Relaxed structures from a DFT study of Nb at the coincidence interface of Mo(110) with two sheets of graphene

They can include metastable forms and reference structures, such as a clean host or a free molecule. Learned potentials proposed many of the starting structures, and made any amorphous part.

A slab (C88Mo95Nb), relaxed in r2SCAN+rVV10 with the first 60 atoms held:
184
Lattice="1.8149 10.2666 0 -9.9819 5.1333 0 0 0 30.06" pbc="T T F"
C -5.473 10.73 9.573
C -4.086 11.024 9.614
C -4.894 8.398 9.722
C -5.863 9.403 9.737
C -6.438 11.729 9.739
C -3.52 8.694 9.757
C -3.122 10.023 9.778
C -3.699 12.345 9.825
C -6.036 13.057 9.795
C -4.665 13.352 9.801
C -5.284 7.086 10
C -2.564 7.698 10.038
C -6.088 4.4 10.061
C -4.325 6.07 10.112
C -2.96 6.374 10.145
C -7.204 9.109 10.107
C -1.772 10.313 10.148
C -7.791 11.437 10.077
C -6.99 14.052 10.092
C -4.173 2.376 10.19
C -4.732 4.732 10.185
C -8.411 5.111 10.191
C -7.046 5.419 10.156
C -6.639 6.76 10.165
C 1.209 7.289 10.248
C -1.184 7.99 10.241
C -8.188 10.099 10.226
C -3.769 3.719 10.337
C -2.386 4.034 10.342
C 0.403 4.657 10.347
C -1.989 5.363 10.343
C -0.193 6.996 10.321
C -8.987 7.451 10.337
C -7.604 7.77 10.289
C -0.783 9.33 10.274
C -1.373 11.651 10.318
C -8.371 13.76 10.276
C -1.795 1.696 10.385
C 0.005 3.324 10.447
C -0.593 5.658 10.414
C -9.383 6.122 10.379
C 0.618 9.624 10.358
C -0.797 0.695 10.466
C -1.396 3.029 10.454
Mo -7.962 4.524 12.526
Mo -5.227 4.489 12.514
Mo -3.43 7.044 12.519
Mo -6.158 7.075 12.505
Mo -7.042 9.609 12.515
Mo -7.939 12.18 12.54
Mo -2.529 12.222 12.537
Mo -1.604 1.899 12.626
Mo -2.489 4.467 12.597
Mo 0.206 4.518 12.61
Mo -8.897 7.095 12.6
Mo -0.707 7.073 12.592
Mo -4.327 9.641 12.594
Mo -1.64 9.649 12.56
Mo 1.114 9.608 12.603
Mo -5.235 12.199 12.588
C -4.518 9.765 6.49
C -3.143 10.073 6.536
C -5.499 10.772 6.481
C -5.096 12.103 6.53
C -4.921 8.437 6.589
C -2.166 9.067 6.614
C -6.873 10.465 6.57
C -2.742 11.402 6.625
C -7.851 11.471 6.629
C -3.722 12.408 6.619
C -7.448 12.801 6.637
C -6.075 13.108 6.619
C 0.761 6.032 6.749
C -0.218 7.038 6.743
C -3.942 7.433 6.682
C -2.568 7.738 6.671
C -6.292 8.133 6.697
C 0.183 8.367 6.723
C -7.273 9.139 6.697
C -0.795 9.374 6.711
C -8.425 13.806 6.737
C -5.139 3.465 6.769
C -7.489 4.166 6.751
C -6.117 4.471 6.794
C -5.715 5.801 6.829
C -4.343 6.109 6.812
C -1.591 6.734 6.778
C -6.692 6.809 6.824
C -0.395 10.7 6.815
C -1.376 11.706 6.799
C -8.025 15.132 6.847
C -0.838 0.737 6.917
C -2.791 2.765 6.924
C -3.77 3.772 6.89
C 0.361 4.707 6.869
C -3.366 5.102 6.896
C -8.466 5.17 6.856
C -1.992 5.408 6.897
C -8.064 6.5 6.904
C -8.64 8.835 6.861
C -0.435 2.066 6.993
C -1.416 3.072 6.999
C -1.012 4.403 6.958
C -9.042 7.507 6.952
Mo -6.163 3.215 14.707
Mo -3.447 3.211 14.74
Mo -7.05 5.778 14.701
Mo -4.333 5.789 14.697
Mo -2.513 8.337 14.732
Mo 0.204 8.345 14.74
Mo -7.935 8.355 14.732
Mo -5.224 8.352 14.701
Mo -8.848 10.924 14.734
Mo -6.143 10.929 14.715
Mo -3.436 10.903 14.725
Mo -0.724 10.904 14.747
Mo -7.059 13.487 14.735
Mo -0.7 3.215 14.781
Mo -9.772 5.779 14.767
Mo -1.61 5.782 14.76
Mo -1.617 1.932 16.974
Mo -7.956 4.494 16.959
Mo -5.245 4.501 16.956
Mo -2.526 4.503 16.963
Mo 0.211 4.499 16.968
Mo -8.858 7.062 16.967
Mo -6.139 7.061 16.953
Mo -3.429 7.067 16.953
Mo -0.7 7.062 16.967
Mo -7.048 9.631 16.958
Mo -4.333 9.63 16.952
Mo -1.615 9.628 16.967
Mo 1.109 9.634 16.972
Mo -7.96 12.201 16.963
Mo -5.239 12.196 16.958
Mo -2.525 12.2 16.966
Mo -6.147 3.221 19.194
Mo -3.429 3.217 19.196
Mo -0.705 3.213 19.191
Mo -9.778 5.778 19.194
Mo -7.054 5.78 19.193
Mo -4.329 5.78 19.192
Mo -1.613 5.782 19.19
Mo -7.963 8.34 19.181
Mo -5.231 8.341 19.186
Mo -2.518 8.347 19.189
Mo 0.2 8.349 19.197
Mo -8.873 10.918 19.192
Mo -6.139 10.921 19.178
Mo -3.425 10.917 19.192
Mo -0.706 10.914 19.201
Mo -7.053 13.482 19.191
Mo -1.613 1.928 21.429
Mo -7.962 4.5 21.429
Mo -5.24 4.506 21.43
Mo -2.513 4.497 21.431
Mo 0.188 4.497 21.43
Mo -6.141 7.049 21.429
Mo -8.875 7.057 21.431
Mo -3.422 7.062 21.43
Mo -0.707 7.066 21.433
Nb -7.053 9.629 21.422
Mo -4.315 9.632 21.429
Mo -1.615 9.632 21.432
Mo 1.112 9.622 21.432
Mo -7.967 12.212 21.431
Mo -5.235 12.207 21.429
Mo -2.517 12.203 21.429
Mo -6.145 3.222 23.561
Mo -3.424 3.22 23.556
Mo -0.701 3.209 23.562
Mo -9.781 5.774 23.559
Mo -7.058 5.782 23.563
Mo -4.325 5.784 23.564
Mo -1.613 5.783 23.567
Mo -7.976 8.331 23.583
Mo -5.236 8.348 23.568
Mo -2.517 8.347 23.568
Mo 0.198 8.347 23.563
Mo -8.872 10.913 23.565
Mo -6.132 10.93 23.584
Mo -3.429 10.921 23.562
Mo -0.705 10.911 23.556
Mo -7.051 13.478 23.564

A slab (C88Mo96Nb), relaxed in r2SCAN+rVV10 with the first 60 atoms held:
185
Lattice="1.8149 10.2666 0 -9.9819 5.1333 0 0 0 30.06" pbc="T T F"
C -5.473 10.73 9.573
C -4.086 11.024 9.614
C -4.894 8.398 9.722
C -5.863 9.403 9.737
C -6.438 11.729 9.739
C -3.52 8.694 9.757
C -3.122 10.023 9.778
C -3.699 12.345 9.825
C -6.036 13.057 9.795
C -4.665 13.352 9.801
C -5.284 7.086 10
C -2.564 7.698 10.038
C -6.088 4.4 10.061
C -4.325 6.07 10.112
C -2.96 6.374 10.145
C -7.204 9.109 10.107
C -1.772 10.313 10.148
C -7.791 11.437 10.077
C -6.99 14.052 10.092
C -4.173 2.376 10.19
C -4.732 4.732 10.185
C -8.411 5.111 10.191
C -7.046 5.419 10.156
C -6.639 6.76 10.165
C 1.209 7.289 10.248
C -1.184 7.99 10.241
C -8.188 10.099 10.226
C -3.769 3.719 10.337
C -2.386 4.034 10.342
C 0.403 4.657 10.347
C -1.989 5.363 10.343
C -0.193 6.996 10.321
C -8.987 7.451 10.337
C -7.604 7.77 10.289
C -0.783 9.33 10.274
C -1.373 11.651 10.318
C -8.371 13.76 10.276
C -1.795 1.696 10.385
C 0.005 3.324 10.447
C -0.593 5.658 10.414
C -9.383 6.122 10.379
C 0.618 9.624 10.358
C -0.797 0.695 10.466
C -1.396 3.029 10.454
Mo -7.962 4.524 12.526
Mo -5.227 4.489 12.514
Mo -3.43 7.044 12.519
Mo -6.158 7.075 12.505
Mo -7.042 9.609 12.515
Mo -7.939 12.18 12.54
Mo -2.529 12.222 12.537
Mo -1.604 1.899 12.626
Mo -2.489 4.467 12.597
Mo 0.206 4.518 12.61
Mo -8.897 7.095 12.6
Mo -0.707 7.073 12.592
Mo -4.327 9.641 12.594
Mo -1.64 9.649 12.56
Mo 1.114 9.608 12.603
Mo -5.235 12.199 12.588
Nb -9.286 6.292 5.317
C -4.313 9.762 6.449
C -5.292 10.763 6.429
C -2.938 10.069 6.529
C -6.671 10.454 6.491
C -7.65 11.466 6.538
C -4.887 12.096 6.518
C -3.737 7.426 6.646
C -2.363 7.729 6.621
C -4.715 8.429 6.552
C -1.961 9.063 6.595
C -7.248 12.794 6.594
C -5.861 13.099 6.62
C 0.962 6.02 6.66
C -1.391 6.728 6.718
C -0.015 7.032 6.67
C -6.079 8.128 6.689
C 0.386 8.356 6.702
C -7.069 9.135 6.655
C -0.599 9.368 6.733
C -2.537 11.394 6.664
C -3.518 12.4 6.651
C -8.222 13.789 6.74
C -4.936 3.456 6.819
C -7.271 4.142 6.803
C 0.566 4.703 6.835
C -4.136 6.106 6.806
C -3.564 3.768 6.945
C -5.908 4.457 6.852
C -3.162 5.1 6.906
C -1.791 5.405 6.879
C -5.504 5.8 6.869
C -6.466 6.807 6.867
C -8.436 8.837 6.859
C -0.21 10.69 6.902
C -1.18 11.694 6.889
C -2.594 2.767 7.019
C -0.817 4.404 6.982
C -8.252 5.151 6.971
C -7.842 6.499 7.041
C -7.823 15.108 7.007
C -0.646 0.722 7.083
C -1.227 3.085 7.092
C -8.828 7.513 7.134
C -0.237 2.071 7.158
Mo -6.163 3.215 14.708
Mo -3.447 3.212 14.74
Mo -7.05 5.778 14.701
Mo -4.333 5.789 14.697
Mo -2.513 8.336 14.733
Mo 0.204 8.344 14.741
Mo -7.935 8.355 14.732
Mo -5.224 8.352 14.702
Mo -8.848 10.924 14.735
Mo -6.143 10.929 14.714
Mo -3.435 10.903 14.724
Mo -0.723 10.904 14.747
Mo -7.059 13.487 14.734
Mo -0.7 3.216 14.78
Mo -9.772 5.78 14.768
Mo -1.611 5.783 14.761
Mo -1.616 1.932 16.972
Mo -7.956 4.495 16.957
Mo -5.245 4.502 16.955
Mo -2.526 4.503 16.963
Mo 0.214 4.498 16.97
Mo -8.859 7.061 16.963
Mo -6.141 7.063 16.954
Mo -3.431 7.068 16.955
Mo -0.698 7.061 16.969
Mo -7.048 9.631 16.96
Mo -4.335 9.632 16.953
Mo -1.614 9.628 16.967
Mo 1.109 9.633 16.971
Mo -7.957 12.2 16.964
Mo -5.238 12.198 16.955
Mo -2.525 12.2 16.964
Mo -6.149 3.218 19.192
Mo -3.429 3.216 19.193
Mo -0.702 3.215 19.19
Mo -9.775 5.781 19.191
Mo -7.053 5.782 19.192
Mo -4.333 5.782 19.191
Mo -1.611 5.781 19.19
Mo -7.957 8.348 19.193
Mo -5.238 8.347 19.191
Mo -2.519 8.349 19.189
Mo 0.205 8.348 19.196
Mo -8.866 10.914 19.197
Mo -6.144 10.914 19.19
Mo -3.428 10.916 19.191
Mo -0.706 10.916 19.198
Mo -7.053 13.481 19.19
Mo -1.61 1.931 21.426
Mo -7.961 4.5 21.426
Mo -5.241 4.498 21.426
Mo -2.517 4.497 21.426
Mo 0.205 4.499 21.426
Mo -8.869 7.066 21.427
Mo -6.146 7.065 21.425
Mo -3.425 7.063 21.426
Mo -0.703 7.066 21.428
Mo -7.053 9.629 21.426
Mo -4.331 9.631 21.425
Mo -1.61 9.633 21.427
Mo 1.113 9.631 21.428
Mo -7.961 12.197 21.427
Mo -5.24 12.199 21.425
Mo -2.519 12.2 21.426
Mo -6.148 3.216 23.556
Mo -3.425 3.216 23.554
Mo -0.702 3.215 23.555
Mo -9.777 5.782 23.555
Mo -7.055 5.78 23.555
Mo -4.331 5.783 23.555
Mo -1.61 5.781 23.554
Mo -7.961 8.347 23.554
Mo -5.239 8.348 23.556
Mo -2.519 8.349 23.555
Mo 0.205 8.348 23.555
Mo -8.869 10.914 23.554
Mo -6.145 10.914 23.555
Mo -3.426 10.916 23.555
Mo -0.703 10.916 23.554
Mo -7.053 13.481 23.556

A slab (C88Mo96Nb), relaxed in r2SCAN+rVV10 with the first 60 atoms held:
185
Lattice="1.8149 10.2666 0 -9.9819 5.1333 0 0 0 30.06" pbc="T T F"
C -5.473 10.73 9.573
C -4.086 11.024 9.614
C -4.894 8.398 9.722
C -5.863 9.403 9.737
C -6.438 11.729 9.739
C -3.52 8.694 9.757
C -3.122 10.023 9.778
C -3.699 12.345 9.825
C -6.036 13.057 9.795
C -4.665 13.352 9.801
C -5.284 7.086 10
C -2.564 7.698 10.038
C -6.088 4.4 10.061
C -4.325 6.07 10.112
C -2.96 6.374 10.145
C -7.204 9.109 10.107
C -1.772 10.313 10.148
C -7.791 11.437 10.077
C -6.99 14.052 10.092
C -4.173 2.376 10.19
C -4.732 4.732 10.185
C -8.411 5.111 10.191
C -7.046 5.419 10.156
C -6.639 6.76 10.165
C 1.209 7.289 10.248
C -1.184 7.99 10.241
C -8.188 10.099 10.226
C -3.769 3.719 10.337
C -2.386 4.034 10.342
C 0.403 4.657 10.347
C -1.989 5.363 10.343
C -0.193 6.996 10.321
C -8.987 7.451 10.337
C -7.604 7.77 10.289
C -0.783 9.33 10.274
C -1.373 11.651 10.318
C -8.371 13.76 10.276
C -1.795 1.696 10.385
C 0.005 3.324 10.447
C -0.593 5.658 10.414
C -9.383 6.122 10.379
C 0.618 9.624 10.358
C -0.797 0.695 10.466
C -1.396 3.029 10.454
Mo -7.962 4.524 12.526
Mo -5.227 4.489 12.514
Mo -3.43 7.044 12.519
Mo -6.158 7.075 12.505
Mo -7.042 9.609 12.515
Mo -7.939 12.18 12.54
Mo -2.529 12.222 12.537
Mo -1.604 1.899 12.626
Mo -2.489 4.467 12.597
Mo 0.206 4.518 12.61
Mo -8.897 7.095 12.6
Mo -0.707 7.073 12.592
Mo -4.327 9.641 12.594
Mo -1.64 9.649 12.56
Mo 1.114 9.608 12.603
Mo -5.235 12.199 12.588
Nb -5.702 10.563 4.798
C -4.629 9.596 6.527
C -4.22 10.945 6.473
C -5.211 11.956 6.533
C -3.642 8.584 6.592
C -2.279 8.901 6.61
C -1.875 10.244 6.621
C -2.837 11.25 6.565
C -6.597 11.649 6.557
C -7.583 12.661 6.632
C -4.809 13.293 6.621
C -4.267 2.304 6.728
C -5.254 3.317 6.732
C -7.603 4.015 6.732
C 1.038 7.21 6.712
C -4.05 7.274 6.744
C -1.309 7.901 6.719
C 0.066 8.212 6.725
C -6.012 9.296 6.663
C -7.003 10.304 6.65
C -7.173 13.976 6.718
C 0.636 5.872 6.814
C -1.708 6.576 6.84
C -5.434 6.969 6.804
C -6.414 7.962 6.781
C 0.466 9.541 6.773
C -8.38 10 6.806
C -0.512 10.548 6.778
C -8.147 14.979 6.832
C -1.928 1.603 6.924
C -2.907 2.608 6.911
C -4.854 4.636 6.859
C -3.481 4.942 6.932
C -7.205 5.336 6.865
C -5.833 5.643 6.863
C -0.731 5.571 6.926
C -3.078 6.271 6.86
C -7.78 7.667 6.925
C -0.555 1.905 7.021
C -0.153 3.239 7.049
C -2.508 3.939 6.997
C -1.133 4.245 7.03
C -9.56 6.038 6.96
C -8.183 6.342 6.95
C -8.767 8.679 6.959
Mo -6.164 3.215 14.708
Mo -3.447 3.212 14.74
Mo -7.05 5.778 14.701
Mo -4.333 5.789 14.698
Mo -2.513 8.336 14.733
Mo 0.204 8.344 14.741
Mo -7.935 8.355 14.732
Mo -5.224 8.352 14.702
Mo -8.848 10.924 14.735
Mo -6.142 10.928 14.714
Mo -3.435 10.903 14.725
Mo -0.723 10.903 14.747
Mo -7.06 13.487 14.734
Mo -0.7 3.216 14.78
Mo -9.772 5.779 14.768
Mo -1.611 5.782 14.761
Mo -1.616 1.932 16.972
Mo -7.956 4.495 16.957
Mo -5.245 4.502 16.955
Mo -2.526 4.503 16.963
Mo 0.214 4.497 16.97
Mo -8.859 7.061 16.963
Mo -6.141 7.063 16.954
Mo -3.431 7.068 16.955
Mo -0.698 7.061 16.969
Mo -7.048 9.631 16.96
Mo -4.335 9.632 16.953
Mo -1.614 9.628 16.967
Mo 1.109 9.633 16.971
Mo -7.957 12.2 16.964
Mo -5.238 12.198 16.955
Mo -2.525 12.2 16.964
Mo -6.149 3.217 19.192
Mo -3.429 3.216 19.193
Mo -0.702 3.215 19.19
Mo -9.775 5.781 19.191
Mo -7.053 5.782 19.192
Mo -4.333 5.781 19.191
Mo -1.611 5.781 19.19
Mo -7.957 8.348 19.193
Mo -5.238 8.346 19.191
Mo -2.519 8.349 19.189
Mo 0.205 8.348 19.196
Mo -8.866 10.914 19.197
Mo -6.144 10.914 19.19
Mo -3.428 10.916 19.191
Mo -0.706 10.915 19.198
Mo -7.053 13.481 19.19
Mo -1.61 1.931 21.426
Mo -7.961 4.5 21.426
Mo -5.241 4.498 21.426
Mo -2.518 4.497 21.426
Mo 0.205 4.499 21.426
Mo -8.869 7.066 21.427
Mo -6.146 7.065 21.425
Mo -3.425 7.063 21.426
Mo -0.703 7.066 21.428
Mo -7.053 9.629 21.426
Mo -4.331 9.631 21.425
Mo -1.61 9.632 21.427
Mo 1.113 9.63 21.428
Mo -7.961 12.197 21.427
Mo -5.24 12.199 21.425
Mo -2.519 12.2 21.426
Mo -6.148 3.216 23.556
Mo -3.425 3.216 23.554
Mo -0.702 3.215 23.555
Mo -9.777 5.782 23.555
Mo -7.055 5.78 23.556
Mo -4.331 5.783 23.555
Mo -1.61 5.781 23.554
Mo -7.961 8.347 23.554
Mo -5.239 8.348 23.556
Mo -2.519 8.349 23.555
Mo 0.205 8.348 23.555
Mo -8.869 10.913 23.554
Mo -6.145 10.914 23.555
Mo -3.426 10.915 23.555
Mo -0.703 10.916 23.554
Mo -7.053 13.48 23.556

A slab (C88Mo96), relaxed in r2SCAN+rVV10 with the first 60 atoms held:
184
Lattice="1.8149 10.2666 0 -9.9819 5.1333 0 0 0 30.06" pbc="T T F"
C -5.473 10.73 9.573
C -4.086 11.024 9.614
C -4.894 8.398 9.722
C -5.863 9.403 9.737
C -6.438 11.729 9.739
C -3.52 8.694 9.757
C -3.122 10.023 9.778
C -3.699 12.345 9.825
C -6.036 13.057 9.795
C -4.665 13.352 9.801
C -5.284 7.086 10
C -2.564 7.698 10.038
C -6.088 4.4 10.061
C -4.325 6.07 10.112
C -2.96 6.374 10.145
C -7.204 9.109 10.107
C -1.772 10.313 10.148
C -7.791 11.437 10.077
C -6.99 14.052 10.092
C -4.173 2.376 10.19
C -4.732 4.732 10.185
C -8.411 5.111 10.191
C -7.046 5.419 10.156
C -6.639 6.76 10.165
C 1.209 7.289 10.248
C -1.184 7.99 10.241
C -8.188 10.099 10.226
C -3.769 3.719 10.337
C -2.386 4.034 10.342
C 0.403 4.657 10.347
C -1.989 5.363 10.343
C -0.193 6.996 10.321
C -8.987 7.451 10.337
C -7.604 7.77 10.289
C -0.783 9.33 10.274
C -1.373 11.651 10.318
C -8.371 13.76 10.276
C -1.795 1.696 10.385
C 0.005 3.324 10.447
C -0.593 5.658 10.414
C -9.383 6.122 10.379
C 0.618 9.624 10.358
C -0.797 0.695 10.466
C -1.396 3.029 10.454
Mo -7.962 4.524 12.526
Mo -5.227 4.489 12.514
Mo -3.43 7.044 12.519
Mo -6.158 7.075 12.505
Mo -7.042 9.609 12.515
Mo -7.939 12.18 12.54
Mo -2.529 12.222 12.537
Mo -1.604 1.899 12.626
Mo -2.489 4.467 12.597
Mo 0.206 4.518 12.61
Mo -8.897 7.095 12.6
Mo -0.707 7.073 12.592
Mo -4.327 9.641 12.594
Mo -1.64 9.649 12.56
Mo 1.114 9.608 12.603
Mo -5.235 12.199 12.588
C -4.575 9.895 6.488
C -4.171 11.227 6.507
C -5.152 12.233 6.544
C -3.595 8.889 6.555
C -2.222 9.197 6.612
C -5.95 9.588 6.55
C -6.93 10.595 6.577
C -2.799 11.532 6.627
C -6.527 11.926 6.552
C -5.37 7.258 6.723
C 1.106 7.491 6.705
C -3.997 7.562 6.662
C -1.245 8.191 6.696
C -6.349 8.263 6.691
C 0.128 8.498 6.733
C -8.297 10.29 6.732
C -1.82 10.526 6.668
C -7.504 12.931 6.656
C -4.751 13.558 6.675
C -4.216 2.59 6.77
C -5.195 3.596 6.768
C -7.544 4.295 6.771
C -4.793 4.923 6.839
C -5.77 5.932 6.821
C -0.667 5.859 6.845
C 0.705 6.162 6.757
C -3.02 6.559 6.776
C -1.646 6.863 6.768
C -7.717 7.959 6.844
C 0.529 9.825 6.808
C -0.452 10.83 6.817
C -7.102 14.257 6.759
C -1.866 1.889 6.934
C -2.846 2.895 6.911
C -2.443 4.226 6.944
C -1.068 4.532 6.948
C -3.421 5.232 6.871
C -7.142 5.622 6.856
C -8.119 6.63 6.917
C -8.697 8.965 6.867
C -8.08 15.261 6.865
C -0.491 2.196 6.996
C -0.087 3.526 6.975
C -9.493 6.322 6.957
Mo -6.164 3.214 14.708
Mo -3.448 3.211 14.74
Mo -7.051 5.777 14.701
Mo -4.334 5.789 14.698
Mo -2.514 8.335 14.733
Mo 0.203 8.343 14.741
Mo -7.936 8.355 14.732
Mo -5.224 8.352 14.702
Mo -8.848 10.923 14.735
Mo -6.143 10.928 14.714
Mo -3.436 10.902 14.725
Mo -0.724 10.903 14.747
Mo -7.06 13.487 14.735
Mo -0.701 3.215 14.78
Mo -9.773 5.779 14.768
Mo -1.611 5.782 14.761
Mo -1.617 1.931 16.972
Mo -7.957 4.494 16.957
Mo -5.247 4.501 16.955
Mo -2.528 4.502 16.963
Mo 0.213 4.497 16.97
Mo -8.86 7.06 16.963
Mo -6.143 7.062 16.954
Mo -3.432 7.068 16.955
Mo -0.699 7.06 16.969
Mo -7.049 9.63 16.96
Mo -4.336 9.631 16.953
Mo -1.616 9.627 16.967
Mo 1.108 9.632 16.971
Mo -7.959 12.199 16.964
Mo -5.239 12.197 16.955
Mo -2.526 12.199 16.964
Mo -6.15 3.216 19.192
Mo -3.431 3.215 19.193
Mo -0.703 3.214 19.19
Mo -9.777 5.78 19.191
Mo -7.055 5.781 19.192
Mo -4.334 5.78 19.191
Mo -1.612 5.78 19.19
Mo -7.959 8.347 19.193
Mo -5.239 8.345 19.191
Mo -2.521 8.348 19.189
Mo 0.204 8.347 19.196
Mo -8.867 10.913 19.197
Mo -6.145 10.913 19.19
Mo -3.43 10.915 19.191
Mo -0.708 10.914 19.198
Mo -7.054 13.48 19.19
Mo -1.612 1.93 21.426
Mo -7.963 4.499 21.426
Mo -5.242 4.497 21.426
Mo -2.519 4.496 21.427
Mo 0.203 4.498 21.426
Mo -8.871 7.065 21.427
Mo -6.148 7.063 21.425
Mo -3.427 7.062 21.426
Mo -0.705 7.064 21.428
Mo -7.055 9.628 21.426
Mo -4.333 9.63 21.425
Mo -1.612 9.631 21.427
Mo 1.112 9.629 21.428
Mo -7.963 12.196 21.427
Mo -5.242 12.198 21.425
Mo -2.521 12.199 21.426
Mo -6.15 3.214 23.557
Mo -3.427 3.215 23.554
Mo -0.704 3.213 23.555
Mo -9.779 5.78 23.555
Mo -7.057 5.779 23.556
Mo -4.333 5.782 23.556
Mo -1.612 5.78 23.555
Mo -7.963 8.345 23.554
Mo -5.241 8.346 23.556
Mo -2.521 8.348 23.556
Mo 0.203 8.347 23.555
Mo -8.871 10.912 23.554
Mo -6.147 10.913 23.555
Mo -3.428 10.914 23.555
Mo -0.705 10.915 23.554
Mo -7.055 13.479 23.556

A slab (C88Mo96Nb), relaxed in r2SCAN+rVV10 with the first 60 atoms held:
185
Lattice="1.8149 10.2666 0 -9.9819 5.1333 0 0 0 30.06" pbc="T T F"
C -5.473 10.73 9.573
C -4.086 11.024 9.614
C -4.894 8.398 9.722
C -5.863 9.403 9.737
C -6.438 11.729 9.739
C -3.52 8.694 9.757
C -3.122 10.023 9.778
C -3.699 12.345 9.825
C -6.036 13.057 9.795
C -4.665 13.352 9.801
C -5.284 7.086 10
C -2.564 7.698 10.038
C -6.088 4.4 10.061
C -4.325 6.07 10.112
C -2.96 6.374 10.145
C -7.204 9.109 10.107
C -1.772 10.313 10.148
C -7.791 11.437 10.077
C -6.99 14.052 10.092
C -4.173 2.376 10.19
C -4.732 4.732 10.185
C -8.411 5.111 10.191
C -7.046 5.419 10.156
C -6.639 6.76 10.165
C 1.209 7.289 10.248
C -1.184 7.99 10.241
C -8.188 10.099 10.226
C -3.769 3.719 10.337
C -2.386 4.034 10.342
C 0.403 4.657 10.347
C -1.989 5.363 10.343
C -0.193 6.996 10.321
C -8.987 7.451 10.337
C -7.604 7.77 10.289
C -0.783 9.33 10.274
C -1.373 11.651 10.318
C -8.371 13.76 10.276
C -1.795 1.696 10.385
C 0.005 3.324 10.447
C -0.593 5.658 10.414
C -9.383 6.122 10.379
C 0.618 9.624 10.358
C -0.797 0.695 10.466
C -1.396 3.029 10.454
Mo -7.962 4.524 12.526
Mo -5.227 4.489 12.514
Mo -3.43 7.044 12.519
Mo -6.158 7.075 12.505
Mo -7.042 9.609 12.515
Mo -7.939 12.18 12.54
Mo -2.529 12.222 12.537
Mo -1.604 1.899 12.626
Mo -2.489 4.467 12.597
Mo 0.206 4.518 12.61
Mo -8.897 7.095 12.6
Mo -0.707 7.073 12.592
Mo -4.327 9.641 12.594
Mo -1.64 9.649 12.56
Mo 1.114 9.608 12.603
Mo -5.235 12.199 12.588
Nb -3.285 8.387 4.914
C -4.316 9.585 6.519
C -5.304 10.598 6.469
C -4.892 11.918 6.503
C -2.93 9.894 6.585
C -6.668 10.282 6.566
C -2.525 11.232 6.615
C -7.64 11.283 6.625
C -3.505 12.225 6.597
C -7.238 12.614 6.617
C -5.868 12.922 6.587
C -7.281 3.98 6.728
C -6.103 7.941 6.731
C -4.722 8.244 6.657
C 0.401 8.181 6.738
C -7.068 8.945 6.713
C -1.945 8.882 6.677
C -0.563 9.187 6.725
C -8.213 13.619 6.726
C -4.926 3.277 6.765
C -5.907 4.283 6.79
C -8.255 4.979 6.847
C 0.972 5.841 6.776
C -0.002 6.841 6.788
C -3.735 7.243 6.826
C -2.351 7.542 6.789
C -0.175 10.512 6.818
C -1.162 11.524 6.801
C -7.813 14.943 6.834
C -0.623 0.547 6.916
C -2.578 2.576 6.941
C -3.559 3.582 6.916
C 0.573 4.516 6.908
C -5.506 5.606 6.864
C -4.135 5.904 6.885
C -7.856 6.309 6.92
C -1.365 6.53 6.863
C -6.49 6.618 6.861
C -8.43 8.643 6.885
C -0.224 1.877 7.007
C -1.201 2.879 7.03
C -0.796 4.211 7.015
C -3.159 4.909 6.966
C -1.772 5.215 6.983
C -8.831 7.316 6.974
Mo -6.164 3.215 14.708
Mo -3.447 3.212 14.74
Mo -7.05 5.778 14.701
Mo -4.333 5.789 14.698
Mo -2.513 8.336 14.733
Mo 0.204 8.344 14.741
Mo -7.935 8.355 14.732
Mo -5.224 8.352 14.702
Mo -8.848 10.924 14.735
Mo -6.143 10.929 14.714
Mo -3.435 10.903 14.724
Mo -0.723 10.903 14.747
Mo -7.059 13.487 14.734
Mo -0.7 3.216 14.78
Mo -9.772 5.779 14.768
Mo -1.61 5.783 14.761
Mo -1.616 1.932 16.972
Mo -7.956 4.495 16.957
Mo -5.245 4.502 16.955
Mo -2.526 4.503 16.963
Mo 0.214 4.498 16.97
Mo -8.859 7.061 16.963
Mo -6.141 7.063 16.954
Mo -3.431 7.068 16.955
Mo -0.698 7.061 16.969
Mo -7.048 9.631 16.96
Mo -4.335 9.632 16.953
Mo -1.615 9.628 16.967
Mo 1.109 9.633 16.971
Mo -7.958 12.2 16.964
Mo -5.238 12.198 16.955
Mo -2.525 12.2 16.964
Mo -6.149 3.218 19.192
Mo -3.429 3.216 19.193
Mo -0.702 3.215 19.19
Mo -9.775 5.781 19.191
Mo -7.053 5.782 19.192
Mo -4.333 5.782 19.191
Mo -1.611 5.781 19.19
Mo -7.957 8.348 19.193
Mo -5.238 8.346 19.191
Mo -2.519 8.349 19.189
Mo 0.205 8.348 19.196
Mo -8.866 10.914 19.197
Mo -6.144 10.914 19.19
Mo -3.428 10.916 19.191
Mo -0.706 10.916 19.198
Mo -7.053 13.481 19.19
Mo -1.61 1.931 21.426
Mo -7.961 4.5 21.426
Mo -5.241 4.498 21.426
Mo -2.517 4.497 21.426
Mo 0.205 4.499 21.426
Mo -8.869 7.066 21.427
Mo -6.146 7.065 21.425
Mo -3.425 7.063 21.425
Mo -0.703 7.066 21.428
Mo -7.053 9.629 21.426
Mo -4.331 9.631 21.425
Mo -1.61 9.633 21.427
Mo 1.113 9.631 21.428
Mo -7.961 12.197 21.427
Mo -5.24 12.199 21.425
Mo -2.519 12.2 21.426
Mo -6.148 3.216 23.556
Mo -3.425 3.216 23.554
Mo -0.702 3.215 23.555
Mo -9.777 5.782 23.555
Mo -7.055 5.78 23.555
Mo -4.331 5.783 23.555
Mo -1.61 5.781 23.554
Mo -7.961 8.347 23.554
Mo -5.239 8.348 23.556
Mo -2.519 8.349 23.555
Mo 0.205 8.348 23.555
Mo -8.868 10.914 23.554
Mo -6.145 10.914 23.555
Mo -3.426 10.916 23.555
Mo -0.703 10.916 23.554
Mo -7.053 13.481 23.556
